Calculated properties

With LAK, we obtain for Al on Hf's site in a stack of monoclinic HfO2(010) between TiN(001) electrodes (10.7 Å from the electrode's outer plane at interface 1, in the monoclinic HfO2, at a site bonded to 7 O, 9.4×10¹³ per cm²) (remark: one site in one model; not checked against measurements) an E_f(EF = electrode Fermi level) vs. fcc Al and hcp Hf of 1.55 eV.